Calculations on V3Mo [Fm-3m] with HSE06 yield a calculated bandgap of 0.00 eV.

Calculations on InAl2P3 [P3m1, no. 156] (+1% biaxial strain in the (0001) plane) with r2SCAN yield an atomic volume of 22.5 Å³ per atom.